crystal, space group, system, theory, remark, electron affinity [eV], measured
C22H18CuLu2N2O18, P-1, "(001) surface, ending in H (out of HO) over O (out of HO) and CO, from the bulk band edges", r²SCAN+rVV10, -, 4.47, -
YPO4(0 1 1) slab, "P21/c, No. 14", "outermost layer O, subsurface O and YP, from the bulk band edges", hybrid DFT (HSE06), -, 0.94, -
half-Heusler ErAuSn, F-43m, "(311) surface, ending in half a plane of Au over Er, from the bulk band edges", DFT (r2SCAN), 4f levels left out, 2.95, -
Pt3V2S8(0 1 0) slab, "Pbam, No. 55", "outermost layer S, subsurface Pt and S, from the bulk band edges", hybrid DFT (HSE06), -, 4.98, -
BaAu2SnS4(0 1 0) slab, "C2221, No. 20", "outermost layer Ba, subsurface 2 S, from the bulk band edges", r²SCAN+rVV10, -, 3.27, -
HfZrO4(0 1 0) slab, "P21/c, No. 14", "outermost layer 2 O, subsurface HfZr, from the bulk band edges", DFT (r2SCAN), -, 3.57, -
skutterudite Co2Ge3S3, R-3, "(10-11) surface, ending in GeS2 over Ge, from the bulk band edges", DFT (r2SCAN), -, 3.97, -
CaSnO3(0 1 0) slab, "Pnma, No. 62", "outermost layer O, subsurface Sn, from the bulk band edges", DFT (r2SCAN), -, 3.46, -
Ba2La2Se5, Cmce, "(201) surface, ending in La over BaSe2, from the bulk band edges", r²SCAN+rVV10, -, 2.51, -
Ba4Nb2O9(01-12) slab, "P-3m1, No. 164", "outermost layer a half layer of O, subsurface Nb, from the bulk band edges", DFT (r2SCAN), -, 1.53, -
C14H30CoN2O16(1 0 0) slab, "P-1, No. 2", "outermost layer O, subsurface O and CH4O, from the bulk band edges", r²SCAN+U+rVV10, -, 3.17, -
PtS, P42/mmc, "(101) surface, ending in S over 2 Pt, from the bulk band edges", DFT (r2SCAN), -, 5.02, -
Ag(AsF6)2(0 0 1) slab, "P-1, No. 2", "outermost layer F, subsurface F and AsF, from the bulk band edges", r²SCAN+rVV10, "The electron affinity lies outside the usual range, so it may be wrong", 9.25, -
GeF3(1 0 0) slab, "Fm-3m, No. 225", "outermost layer F, subsurface Ge2F4, from the bulk band edges", hybrid DFT (HSE06), -, 3.92, -
BaCaSn(1 0 0) slab, "Pnma, No. 62", "outermost layer Ba, subsurface Ca, from the bulk band edges", hybrid DFT (HSE06), -, 1.58, -
Mg(VO)2(PO4)2, P21/c, "(011) surface, ending in O over half a plane of Mg and VO, from the bulk band edges", hybrid DFT (HSE06), -, 4.47, -
Zr3GeO8, I-42m, "(001) surface, ending in 2 O over ZrGe, from the bulk band edges", DFT (r2SCAN), -, 3.29, -
SeS, Fddd, "(010) surface, ending in S over 2 Se, from the bulk band edges", hybrid DFT (HSE06), -, 3.77, -
Sr4Bi2O(1 0 1) slab, "I4/mmm, No. 139", "outermost layer Sr, subsurface Bi, from the bulk band edges", hybrid DFT (HSE06), -, 1.49, -
Ba3Al4O9(1 0 0) slab, "P-1, No. 2", "outermost layer BaO, subsurface Ba, from the bulk band edges", DFT (r2SCAN), -, 0.50, -
HgCd2S3(1 3 -3) slab, "Cc, No. 9", "outermost layer HgCd2S3, subsurface HgCd2S3, from the bulk band edges", r²SCAN+rVV10, -, 5.24, -
Nb2SiTe4(0 0 1) slab, "P21/c, No. 14", "outermost layer 2 Te, subsurface Nb2Si, from the bulk band edges", hybrid DFT (HSE06), -, 4.18, -
InP4N7(0 1 0) slab, "Pmn21, No. 31", "outermost layer In (out of InP2), subsurface 2 N, 2 P (out of InP2) and 3 N, from the bulk band edges", DFT (r2SCAN), -, 2.17, -
Cd2SnAs4(1 0 1) slab, "Pnma, No. 62", "outermost layer Cd2As, subsurface As, from the bulk band edges", r²SCAN+rVV10, -, 4.12, -
Ca2NbMoO6(1 1 -1) slab, "C2/m, No. 12", "outermost layer CaO, subsurface CaO, from the bulk band edges", hybrid DFT (HSE06), -, 1.01, -
LaAgOS(1 0 1) slab, "P4/nmm, No. 129", "outermost layer La, subsurface AgO, from the bulk band edges", DFT (r2SCAN), -, 1.85, -
Ag2ZnAlF7 weberite(0 1 1) slab, -, "outermost layer F, subsurface F and 2 F, from the bulk band edges", hybrid DFT (HSE06), -, 5.07, -
C14H16N2O8Zn, P-1, "(010) surface, ending in half a plane of H over O and CH, from the bulk band edges", r²SCAN+rVV10, -, 4.92, -
CsLaP4O12(1 0 0) slab, "P21, No. 4", "outermost layer O, subsurface a half layer of O and PO, from the bulk band edges", DFT (r2SCAN), -, 2.34, -
Ba3SrRu2O9(0 1 0) slab, "C2/c, No. 15", "outermost layer 2 Ba (out of Ba2Ru2), subsurface 2 O, 2 O, 2 Ru (out of Ba2Ru2) and 4 O, from the bulk band edges", DFT (r2SCAN), -, 1.93, -
Na3OCl, Pm-3m, "(110) surface, ending in half a plane of Na over NaOCl, from the bulk band edges", DFT (r2SCAN), -, 0.39, -
baddeleyite-type TiO2(1 0 0) slab, "P21/c, No. 14", "outermost layer O, subsurface Ti, from the bulk band edges", DFT (r2SCAN), -, 5.29, "TiO2 (rutile, P42/mnm): electron affinity = 4 eV (single crystal, derived from Au barrier height, assuming effective mass 9 m0, Au Schottky barrier)"